Relaxed structures from a DFT study of interstitial He at the 90° Shockley partial in Si (Fd-3m)

They can include metastable forms and reference structures, such as a clean host or a free molecule. Learned potentials proposed many of the starting structures, and made any amorphous part.

The defect in the dipole's cell (HeSi576, charge -2, net moment 0.1 μB), relaxed in r2SCAN:
577
Lattice="18.8433 -18.9121 -0.0004 21.0148 18.9121 -0.0003 0 0 15.3992" pbc="T T T"
Si 16.444 -13 0.033
Si 23.087 -12.979 0.039
Si 18.66 -12.207 0.03
Si 25.262 -12.136 0.038
Si 11.922 -9.855 0.023
Si 7.477 -6.647 0.042
Si 9.706 -5.785 0.039
Si 35.883 0.395 0.031
Si 30.669 3.44 0.031
Si 30.694 5.836 0.021
Si 32.932 6.659 0.028
Si 26.255 9.067 -0.001
Si 28.491 9.869 0.026
Si 15.179 12.153 0.044
Si 21.762 12.207 0.025
Si 17.369 12.947 0.007
Si 23.974 13.001 0.035
Si 17.29 15.282 0.025
Si 21.009 -16.148 0.08
Si 16.541 -15.359 0.069
Si 9.7 -3.369 0.059
Si 31.934 -2.849 0.14
Si 5.075 -2.744 0.09
Si 38.082 -0.403 0.082
Si 35.348 2.723 0.071
Si 8.647 2.898 0.123
Si 4.343 3.577 0.088
Si 23.88 15.361 0.068
Si 19.45 16.141 0.057
Si 4.743 -0.388 0.233
Si 2.489 0.405 0.154
Si 9.097 0.619 0.517
Si 32.502 -0.615 0.687
Si 11.364 0.62 1.436
Si 15.751 -0.406 1.702
Si 24.652 0.411 1.732
Si 19.882 -3.553 1.84
Si 13.149 -3.48 1.825
Si 26.449 -3.534 1.848
Si 15.443 -2.749 1.826
Si 22.112 -2.736 1.838
Si 34.693 -0.575 1.757
Si 22.399 -0.388 1.774
Si 28.922 -0.424 1.765
Si 18.008 0.388 1.77
Si 18.293 2.735 1.828
Si 24.958 2.755 1.845
Si 11.779 2.905 1.788
Si 20.525 3.546 1.843
Si 13.996 3.589 1.812
Si 15.262 -12.265 1.947
Si 15.261 -9.88 1.919
Si 21.942 -9.838 1.919
Si 28.514 -9.794 1.876
Si 17.496 -9.081 1.913
Si 10.806 -9.027 1.949
Si 24.14 -9.02 1.915
Si 30.729 -6.779 1.877
Si 17.538 -6.714 1.878
Si 24.164 -6.672 1.883
Si 13.079 -5.86 1.877
Si 19.769 -5.912 1.875
Si 26.373 -5.884 1.87
Si 28.664 -2.782 1.875
Si 27.246 3.502 1.855
Si 14.055 5.93 1.852
Si 20.638 5.903 1.876
Si 27.326 5.878 1.893
Si 16.265 6.692 1.875
Si 22.866 6.704 1.886
Si 9.684 6.8 1.866
Si 16.286 9.035 1.915
Si 22.903 9.065 1.917
Si 11.896 9.815 1.874
Si 18.484 9.839 1.917
Si 25.132 9.856 1.928
Si 17.689 -16.151 1.993
Si 19.886 -15.351 1.997
Si 19.78 -12.996 1.959
Si 21.979 -12.194 1.958
Si 10.825 -6.624 1.952
Si 32.921 -6.02 1.989
Si 6.322 -5.879 1.972
Si 6.252 -3.507 2.005
Si 35.058 -2.888 1.961
Si 8.473 -2.644 2.019
Si 31.702 2.651 2.023
Si 5.437 2.77 2.024
Si 34.049 3.391 1.973
Si 7.567 3.662 2.035
Si 34.037 5.806 1.952
Si 7.505 5.994 1.968
Si 29.579 6.644 1.956
Si 29.602 9.042 1.953
Si 18.451 12.192 1.951
Si 25.112 12.225 1.957
Si 20.647 12.993 1.956
Si 20.545 15.348 1.988
Si 22.739 16.15 2
Si 32.875 -3.701 2.08
Si 1.422 -0.402 2.078
Si 39.031 0.402 2.054
Si 5.807 0.422 2.184
Si 31.101 0.345 2.265
Si 8.088 -0.307 2.376
Si 12.386 -0.308 3.428
Si 14.679 0.398 3.605
Si 27.789 0.376 3.64
Si 12.029 -2.65 3.741
Si 19.082 -0.411 3.701
Si 25.579 -0.389 3.709
Si 21.326 0.406 3.71
Si 15.006 2.742 3.729
Si 10.777 3.757 3.738
Si 18.616 -9.86 3.841
Si 25.21 -9.828 3.844
Si 14.152 -9.063 3.839
Si 20.831 -9.06 3.838
Si 27.406 -9.056 3.804
Si 14.189 -6.682 3.804
Si 20.861 -6.702 3.804
Si 27.398 -6.738 3.795
Si 29.616 -6.075 3.796
Si 16.438 -5.914 3.797
Si 23.073 -5.892 3.802
Si 29.569 -3.776 3.792
Si 16.543 -3.552 3.756
Si 23.165 -3.539 3.77
Si 18.799 -2.759 3.762
Si 25.379 -2.742 3.765
Si 28.304 2.697 3.819
Si 21.608 2.754 3.766
Si 17.229 3.529 3.757
Si 23.858 3.555 3.775
Si 17.332 5.885 3.795
Si 23.97 5.915 3.808
Si 10.779 6.063 3.779
Si 12.999 6.741 3.781
Si 19.546 6.69 3.804
Si 26.217 6.691 3.822
Si 19.578 9.047 3.838
Si 12.997 9.063 3.802
Si 15.202 9.817 3.85
Si 21.791 9.849 3.846
Si 21.001 -16.155 3.929
Si 16.506 -15.378 3.896
Si 16.423 -13.016 3.873
Si 23.074 -12.994 3.888
Si 18.643 -12.221 3.873
Si 25.247 -12.16 3.887
Si 11.918 -9.866 3.868
Si 7.479 -6.65 3.892
Si 9.708 -5.786 3.889
Si 9.703 -3.37 3.908
Si 5.073 -2.745 3.941
He 33.642 -1.552 3.861
Si 37.844 -0.409 3.916
Si 35.521 0.354 3.859
Si 35.295 2.719 3.887
Si 4.335 3.566 3.937
Si 30.676 5.828 3.914
Si 32.921 6.642 3.88
Si 26.255 9.067 3.85
Si 28.491 9.866 3.879
Si 15.173 12.146 3.905
Si 21.76 12.208 3.878
Si 17.346 12.977 3.886
Si 23.974 13.001 3.886
Si 17.261 15.326 3.936
Si 23.877 15.36 3.919
Si 19.422 16.157 3.912
Si 31.675 -2.924 3.99
Si 2.484 0.401 4.008
Si 8.65 2.897 3.972
Si 30.629 3.431 3.96
Si 4.742 -0.39 4.087
Si 31.118 -0.643 4.433
Si 9.103 0.618 4.364
Si 11.369 0.622 5.284
Si 28.92 -0.638 5.389
Si 15.755 -0.405 5.555
Si 18.01 0.383 5.622
Si 24.571 0.427 5.646
Si 11.78 2.906 5.637
Si 28.513 -9.795 5.727
Si 30.726 -6.786 5.732
Si 17.542 -6.706 5.727
Si 24.132 -6.706 5.733
Si 13.082 -5.861 5.724
Si 19.771 -5.91 5.726
Si 26.336 -5.941 5.719
Si 19.877 -3.553 5.695
Si 26.365 -3.608 5.701
Si 13.151 -3.481 5.673
Si 28.566 -2.928 5.696
Si 15.447 -2.749 5.677
Si 22.104 -2.74 5.695
Si 22.347 -0.389 5.661
Si 18.293 2.731 5.679
Si 24.934 2.765 5.713
Si 20.524 3.543 5.695
Si 27.216 3.528 5.737
Si 13.996 3.59 5.661
Si 14.055 5.931 5.702
Si 20.637 5.901 5.726
Si 16.265 6.689 5.726
Si 22.865 6.702 5.737
Si 9.684 6.8 5.717
Si 11.898 9.809 5.729
Si 17.66 -16.156 5.828
Si 19.865 -15.362 5.838
Si 13.07 -13.036 5.807
Si 19.765 -13.006 5.804
Si 15.296 -12.226 5.797
Si 21.965 -12.208 5.805
Si 15.277 -9.854 5.768
Si 21.925 -9.855 5.768
Si 17.507 -9.068 5.762
Si 10.809 -9.03 5.797
Si 24.121 -9.047 5.765
Si 10.828 -6.626 5.8
Si 32.906 -5.977 5.821
Si 6.324 -5.881 5.821
Si 34.148 3.5 5.827
Si 27.315 5.895 5.759
Si 7.505 5.994 5.817
Si 29.571 6.655 5.828
Si 16.285 9.032 5.768
Si 29.601 9.049 5.812
Si 22.904 9.064 5.767
Si 18.483 9.838 5.767
Si 25.132 9.855 5.779
Si 18.447 12.19 5.802
Si 25.113 12.224 5.805
Si 20.639 13.002 5.803
Si 20.536 15.361 5.835
Si 22.732 16.153 5.846
Si 32.833 -3.641 5.889
Si 6.255 -3.509 5.852
Si 34.979 -2.767 5.863
Si 8.475 -2.645 5.867
Si 1.366 -0.404 5.896
Si 34.593 -0.407 5.942
Si 38.942 0.391 5.854
Si 31.916 2.657 5.869
Si 5.439 2.77 5.871
Si 7.568 3.662 5.884
Si 5.818 0.424 6.028
Si 8.096 -0.307 6.223
Si 32.284 0.313 6.201
Si 12.389 -0.306 7.28
Si 27.989 0.321 7.371
Si 25.704 -0.395 7.507
Si 14.679 0.397 7.456
Si 27.409 -6.728 7.646
Si 29.631 -6.049 7.648
Si 16.44 -5.912 7.649
Si 29.626 -3.744 7.626
Si 16.543 -3.551 7.611
Si 23.167 -3.534 7.628
Si 18.796 -2.76 7.618
Si 25.382 -2.74 7.618
Si 12.032 -2.649 7.59
Si 19.064 -0.41 7.568
Si 21.3 0.41 7.589
Si 15.003 2.743 7.58
Si 28.371 2.667 7.622
Si 21.6 2.756 7.625
Si 17.227 3.525 7.607
Si 23.849 3.563 7.639
Si 10.777 3.757 7.588
Si 17.331 5.881 7.645
Si 10.779 6.063 7.631
Si 13 6.738 7.633
Si 16.441 -12.996 7.727
Si 23.074 -12.993 7.735
Si 18.657 -12.209 7.726
Si 25.248 -12.158 7.736
Si 11.921 -9.857 7.721
Si 18.623 -9.85 7.693
Si 25.214 -9.824 7.694
Si 14.157 -9.058 7.691
Si 20.837 -9.054 7.69
Si 27.413 -9.048 7.656
Si 14.19 -6.678 7.655
Si 20.865 -6.697 7.657
Si 7.48 -6.646 7.745
Si 23.076 -5.889 7.656
Si 9.71 -5.787 7.737
Si 30.704 5.795 7.748
Si 23.966 5.921 7.665
Si 19.544 6.687 7.654
Si 26.212 6.701 7.683
Si 32.935 6.656 7.732
Si 19.579 9.044 7.685
Si 12.998 9.06 7.656
Si 26.254 9.074 7.706
Si 15.197 9.832 7.691
Si 21.79 9.85 7.693
Si 28.492 9.872 7.735
Si 15.163 12.168 7.737
Si 21.761 12.21 7.719
Si 17.341 12.99 7.726
Si 23.974 13.004 7.731
Si 20.996 -16.154 7.769
Si 16.539 -15.355 7.757
Si 9.705 -3.371 7.756
Si 31.759 -2.881 7.839
Si 5.076 -2.743 7.784
Si 37.927 -0.398 7.818
Si 2.472 0.401 7.82
Si 35.664 0.405 7.845
Si 35.338 2.76 7.766
Si 8.648 2.898 7.822
Si 30.707 3.376 7.775
Si 4.332 3.567 7.782
Si 17.241 15.342 7.769
Si 23.881 15.363 7.762
Si 19.416 16.157 7.765
Si 4.733 -0.389 7.913
Si 9.105 0.62 8.213
Si 31.32 -0.6 8.253
Si 11.367 0.622 9.135
Si 29.057 -0.604 9.198
Si 15.745 -0.406 9.411
Si 26.418 -3.577 9.542
Si 13.148 -3.481 9.525
Si 19.884 -3.547 9.549
Si 28.636 -2.888 9.532
Si 15.443 -2.75 9.528
Si 22.406 -0.387 9.495
Si 18 0.386 9.486
Si 24.663 0.411 9.459
Si 18.288 2.733 9.533
Si 24.967 2.756 9.549
Si 11.779 2.907 9.489
Si 20.517 3.545 9.549
Si 13.995 3.592 9.513
Si 15.284 -9.845 9.621
Si 21.938 -9.842 9.619
Si 28.515 -9.793 9.579
Si 17.514 -9.061 9.614
Si 10.81 -9.027 9.649
Si 24.134 -9.032 9.616
Si 30.732 -6.78 9.584
Si 17.548 -6.699 9.58
Si 24.153 -6.688 9.584
Si 13.081 -5.86 9.576
Si 19.777 -5.905 9.579
Si 26.359 -5.916 9.569
Si 22.115 -2.734 9.551
Si 27.263 3.496 9.556
Si 14.053 5.934 9.556
Si 20.635 5.901 9.576
Si 27.333 5.873 9.594
Si 16.263 6.693 9.571
Si 22.86 6.707 9.589
Si 9.684 6.801 9.568
Si 16.284 9.037 9.607
Si 22.902 9.068 9.616
Si 11.9 9.815 9.581
Si 18.483 9.84 9.61
Si 25.129 9.862 9.629
Si 18.452 12.193 9.638
Si 20.647 12.997 9.648
Si 17.694 -16.143 9.684
Si 19.89 -15.348 9.691
Si 13.08 -13.018 9.662
Si 19.781 -12.993 9.656
Si 15.308 -12.215 9.65
Si 21.979 -12.196 9.656
Si 10.826 -6.624 9.652
Si 32.915 -5.98 9.672
Si 6.322 -5.873 9.669
Si 32.853 -3.646 9.746
Si 6.255 -3.503 9.699
Si 34.991 -2.77 9.702
Si 8.476 -2.644 9.714
Si 1.437 -0.398 9.747
Si 39.054 0.413 9.71
Si 31.951 2.649 9.733
Si 5.435 2.771 9.718
Si 34.169 3.523 9.688
Si 7.565 3.663 9.733
Si 7.504 5.995 9.668
Si 29.591 6.631 9.664
Si 29.607 9.036 9.656
Si 25.112 12.23 9.654
Si 20.55 15.353 9.675
Si 22.745 16.152 9.69
Si 34.625 -0.419 9.804
Si 5.81 0.423 9.863
Si 8.09 -0.306 10.065
Si 32.35 0.312 10.122
Si 12.38 -0.308 11.13
Si 28.073 0.327 11.214
Si 14.67 0.399 11.308
Si 12.027 -2.65 11.441
Si 19.091 -0.409 11.412
Si 25.77 -0.387 11.352
Si 21.343 0.406 11.427
Si 15.002 2.742 11.43
Si 10.775 3.759 11.438
Si 18.632 -9.841 11.544
Si 25.222 -9.814 11.546
Si 14.161 -9.052 11.543
Si 20.847 -9.045 11.541
Si 27.42 -9.035 11.507
Si 14.192 -6.674 11.507
Si 20.877 -6.688 11.508
Si 27.424 -6.713 11.498
Si 29.645 -6.029 11.502
Si 16.442 -5.908 11.5
Si 23.092 -5.878 11.506
Si 29.654 -3.721 11.483
Si 16.544 -3.548 11.461
Si 23.197 -3.523 11.475
Si 18.801 -2.756 11.469
Si 25.422 -2.728 11.464
Si 28.396 2.673 11.472
Si 21.61 2.756 11.467
Si 17.223 3.531 11.458
Si 23.862 3.554 11.474
Si 17.328 5.887 11.493
Si 23.97 5.915 11.507
Si 10.779 6.066 11.482
Si 12.997 6.748 11.487
Si 19.544 6.688 11.501
Si 26.217 6.691 11.516
Si 19.58 9.042 11.528
Si 12.997 9.074 11.513
Si 26.255 9.069 11.548
Si 15.204 9.824 11.537
Si 21.791 9.85 11.543
Si 21.007 -16.148 11.626
Si 16.561 -15.344 11.609
Si 16.455 -12.987 11.579
Si 23.081 -12.986 11.588
Si 18.67 -12.2 11.577
Si 25.254 -12.149 11.588
Si 11.924 -9.85 11.573
Si 7.477 -6.644 11.588
Si 9.707 -5.785 11.588
Si 9.701 -3.369 11.608
Si 5.078 -2.742 11.635
Si 38.025 -0.396 11.637
Si 35.801 0.418 11.617
Si 35.368 2.762 11.61
Si 30.734 3.376 11.632
Si 4.34 3.573 11.636
Si 30.716 5.798 11.601
Si 32.944 6.665 11.587
Si 28.49 9.873 11.573
Si 15.182 12.155 11.579
Si 21.765 12.208 11.569
Si 17.359 12.981 11.567
Si 23.977 13.003 11.582
Si 17.276 15.331 11.597
Si 23.884 15.361 11.611
Si 19.446 16.152 11.603
Si 31.796 -2.886 11.704
Si 2.514 0.41 11.678
Si 8.646 2.899 11.672
Si 4.76 -0.385 11.769
Si 9.095 0.619 12.061
Si 31.403 -0.611 12.189
Si 11.36 0.621 12.985
Si 29.125 -0.577 13.077
Si 15.75 -0.405 13.255
Si 22.435 -0.386 13.345
Si 18.005 0.386 13.321
Si 24.707 0.41 13.309
Si 11.777 2.905 13.337
Si 28.521 -9.781 13.431
Si 17.551 -6.696 13.429
Si 24.166 -6.677 13.436
Si 30.738 -6.744 13.448
Si 13.08 -5.859 13.427
Si 19.781 -5.901 13.428
Si 26.375 -5.899 13.421
Si 26.446 -3.56 13.397
Si 13.148 -3.479 13.375
Si 19.893 -3.544 13.395
Si 28.666 -2.852 13.388
Si 15.444 -2.748 13.378
Si 22.127 -2.73 13.394
Si 18.292 2.735 13.378
Si 24.966 2.759 13.392
Si 20.524 3.547 13.393
Si 27.251 3.505 13.389
Si 13.993 3.59 13.361
Si 14.054 5.93 13.402
Si 20.636 5.904 13.424
Si 27.328 5.881 13.436
Si 16.263 6.693 13.423
Si 22.865 6.703 13.435
Si 9.687 6.811 13.42
Si 11.9 9.841 13.439
Si 17.694 -16.144 13.543
Si 19.89 -15.346 13.547
Si 13.094 -13.014 13.512
Si 19.783 -12.991 13.51
Si 15.317 -12.209 13.501
Si 21.982 -12.191 13.508
Si 15.288 -9.841 13.471
Si 21.944 -9.837 13.471
Si 17.517 -9.057 13.464
Si 10.809 -9.024 13.499
Si 24.141 -9.023 13.467
Si 10.826 -6.621 13.502
Si 32.942 -6.001 13.515
Si 6.322 -5.878 13.52
Si 35.043 -2.781 13.522
Si 34.82 -0.409 13.54
Si 34.195 3.528 13.538
Si 7.508 6.001 13.519
Si 29.578 6.658 13.494
Si 16.285 9.037 13.46
Si 22.903 9.065 13.465
Si 29.602 9.052 13.496
Si 18.489 9.827 13.456
Si 25.131 9.856 13.477
Si 18.462 12.173 13.479
Si 25.112 12.225 13.504
Si 20.653 12.992 13.498
Si 20.558 15.347 13.525
Si 22.75 16.152 13.541
Si 32.915 -3.678 13.583
Si 6.252 -3.506 13.552
Si 8.472 -2.644 13.568
Si 1.464 -0.396 13.594
Si 39.096 0.416 13.554
Si 31.986 2.664 13.595
Si 5.44 2.774 13.572
Si 7.569 3.668 13.585
Si 5.811 0.426 13.731
Si 8.09 -0.306 13.923
Si 32.62 0.362 13.918
Si 12.384 -0.306 14.98
Si 28.134 0.345 15.102
Si 25.807 -0.389 15.215
Si 14.675 0.397 15.154
Si 16.44 -5.911 15.348
Si 16.544 -3.55 15.308
Si 23.197 -3.522 15.322
Si 18.798 -2.757 15.312
Si 25.423 -2.724 15.312
Si 12.029 -2.648 15.291
Si 19.081 -0.409 15.25
Si 21.327 0.409 15.257
Si 15.003 2.742 15.278
Si 28.368 2.7 15.308
Si 21.611 2.756 15.314
Si 17.226 3.53 15.305
Si 23.863 3.555 15.321
Si 10.775 3.756 15.288
Si 17.33 5.886 15.343
Si 10.78 6.062 15.33
Si 12.999 6.739 15.331
Si 18.627 -9.848 15.394
Si 25.237 -9.795 15.395
Si 14.156 -9.057 15.392
Si 20.842 -9.048 15.39
Si 27.438 -9.001 15.358
Si 14.19 -6.677 15.356
Si 20.875 -6.69 15.357
Si 27.459 -6.665 15.351
Si 23.089 -5.877 15.354
Si 29.678 -5.922 15.363
Si 29.721 -3.572 15.363
Si 23.971 5.915 15.356
Si 19.545 6.69 15.353
Si 26.219 6.689 15.368
Si 19.578 9.047 15.386
Si 13 9.061 15.354
Si 15.203 9.822 15.394
Si 21.791 9.848 15.394
